Computed values

| formula | space group | case | theory | remark | result |
|---|---|---|---|---|---|
| WC | #187 | vacancy-mediated migration of copper, occupying the C lattice site, associated with a missing C atom | RPBE on r²SCAN geometries | not checked against measurements; activation energies built on it missed their lab check | migration barrier (within the (001) plane) 2.50 eV; upper bound on the migration barrier (in all three dimensions) 4.98 eV; top of the highest hop in which the guest moves (above the lowest guest-vacancy pair) 0.59 eV |
| N occupying the oxygen site in amorphous 4:2:3 In-Ga-Zn oxide | - | O site, first coordination shell in the undefected structure: 3 In at 2.05, 2.10, 2.11 Å | HSE06 | a learned potential made the glass; not checked against measurements, and a related check on crystals missed; a single hole may be bound too weakly; one site in one model | transition level below conduction band (+1/0) 1.11 eV; transition level below conduction band (0/-1) 0.14 eV; transition level above valence band (+1/0) 1.25 eV; transition level above valence band (0/-1) 2.22 eV |
| monoclinic (P21/c) Hf0.5Zr0.5O2 with La on 6.25% of the cation sites, Y on 6.25% of the cation sites and compensating vacancies on 3.12% of the O sites | - | stress-free, one quasi-random Hf14Zr14La2Y2O62 cell | r²SCAN+rVV10 | - | monoclinic angle 98.1 degrees; volume per cation site 35.45 Å³ |
| reaction 3 MoO2Br2(g) + 5 Si2Cl6(g) + 15 H2(g) → Mo3Si(s) + 3 SiBr2(g) + 6 SiO(g) + 30 HCl(g) | - | - | ωB97M-V with measured sublimation enthalpies and rev-vdW-DF2's formation energy of the solid | this method missed its lab check | reaction enthalpy at 298 K 26.02 eV |
| W replacing Ga near the interface of an amorphous HfO₂ layer on amorphous InGa₃Zn₂O₈ | - | distance from interface 1 into the amorphous InGa₃Zn₂O₈: 4.0 Å | HSE06 | one site in one model; shallow levels aren't counted; includes a wider rearrangement of the stack | stable charge across the gap of amorphous InGa3Zn2O8 3 e |
| a single Ir adatom on bare RuAl(110) | - | unreacted with the surface | PBEsol | the same calculation in r2SCAN+rVV10 missed its lab check | binding energy against the free atom (positive if bound) 6.89 eV |
| amorphous phase of InGaZnO₄ (270 K/ps quench) | - | O atom (bonded to 1 Ga and 3 Zn; 3.58 Å from the defect) at interstitial H (charge +1; as a hydroxyl; nearest metals Zn at 2.6 Å, Ga at 2.7 Å, In at 2.7 Å, Zn at 2.7 Å and Zn at 2.8 Å) | r2SCAN | such values missed their lab check; a learned potential made the glass | quadrupole coupling C_Q of ¹⁷O -4.21 MHz; field-gradient asymmetry η 0.38 |
| production of SH⁻ plus V(SH) by dissociative attachment of a free electron to vapor-phase V(SH)₂ | - | - | r²SCAN-D4//ωB97X-D3(BJ) | not checked against measurements | thermochemical threshold energy at 0 K 1.12 eV |
| bare Ru(0001) | - | reaction HfCl4 → HfCl3* + Cl* at a full inhibitor layer of diethyl disulfide (bound by Et2S2 → 2 C2H5S*; 2.5 per nm²), less one molecule per cell,, 1.57 nm² cell, gas at 10 Pa | transition-state theory on rev-vdW-DF2//r²SCAN+rVV10 | not checked against measurements; from a constrained structure, not a true saddle; the inhibitors move aside, over an unknown barrier; the product can fall back, so it assumes a further step that takes 1 s; with estimated vibrations | log10 of the net rate per site in s⁻¹, ignoring competing reactions (150 °C) -0.6; log10 of the net rate per site in s⁻¹, ignoring competing reactions (250 °C) -0.4; log10 of the net rate per site in s⁻¹, ignoring competing reactions (350 °C) -0.2 |
| gaseous FeCpH(CO)2⁺ | - | doublet, cation of: dicarbonyl(cyclopentadienyl)hydridoiron | r²SCAN-D4//ωB97X-D3(BJ) | - | electronic energy of the quartet relative to the doublet 0.81 eV |
| AlAs | - | interstitial palladium (Pdᵢ) | r²SCAN with HSE06 band edges | a lower state may be missing; a further charge may be stable | highest stable charge 1 e; lowest stable charge 0.00 e |
| Mo(C₆H₆)₂ on TiN(111) covered by a full layer of O at the positions the next N atoms would take | - | adsorbed without dissociation, 1.08/nm² | r²SCAN+rVV10 | an idealized termination | net Bader charge on the adsorbate 0.61 e; work function change on adsorption -2.82 eV; magnitude of the adsorbate's Hirshfeld spin moment 0.59 μB |
| beta-Si₃N₄ | #176 | hydrogen–boron complex (Hᵢ–B_Si), total spin moment of 1 μB in the -1 charge state and 0 μB in the -2 charge state, with a metastable structure in the -2 charge state | r2SCAN | one charge is never the lowest (negative U); it has rearranged away from the named sites; the pair isn't bound at some charges | mass-weighted displacement ΔQ between the charge states (-1/-2) 2.95 amu^½ Å; largest displacement of an atom between the charge states (-1/-2) 0.85 Å |
| the reaction SiHF2* → SiF2* + H* on Si-terminated IrSi(011) (axes b < a < c) | - | - | r²SCAN+rVV10//rev-vdW-DF2 | not checked against measurements | reaction energy (each species adsorbed separately) -0.40 eV |
| Rh | Fm-3m | free-standing 0.56 nm diameter [111] nanowire, 12 atoms per repeat | RPBE on rescaled r²SCAN geometries | not checked against measurements | excess energy over the bulk crystal (0 K) 1.422 eV/atom; excess energy per nominal surface area (0 K) 2.28 J/m² |
| elementary step *SiHOC(CH₃)(CHC(CH₃)(O)) → *acac + *SiH over NiSi₂(111) (Si-terminated) | - | acac: acetylacetonate | harmonic transition-state theory on RPBE//rev-vdW-DF2 | - | log10 of the forward rate constant in s⁻¹ (200 °C) 1.8; log10 of the forward rate constant in s⁻¹ (300 °C) 4.0; log10 of the forward rate constant in s⁻¹ (400 °C) 5.5; log10 of the backward rate constant in s⁻¹ (300 °C, per site at unit coverages) 5.2 |